Formula; System; Functional; Remark; Shortest Ir–Ir bond length [Å]; Largest bond length d(Ir–Ir) [Å]; Ir(surface)-Cl(adsorbate) bond distance [Å]
Ir(111) with one fcc-bound O atom per four top-layer Ir atoms (2×2 periodicity); "surface Ir atom (bonded to 9 Ir, and to Cl of the adsorbate; 1.2 Å below the adsorbate-free surface's top heavy atom) beside intact adsorbed SiCl2, coverage 0.98 per nm²"; r2SCAN+rVV10; a bond of the surface opens; 2.70; 2.77; 2.46